vdW-DF2 predicts that Ga<sub>2</sub>Al<sub>2</sub>SnO<sub>8</sub> (C2/m, No. 12) ((001) biaxial strain, ε = -1%) (remark: doubtful) has a hole mass (harmonic mean over directions) of 2.857 m_e. DFT (LDA) gives ScPb<sub>2</sub>SbO<sub>6</sub> (Imm2, No. 44) a hole mass (harmonic mean over directions) of 0.669 m_e.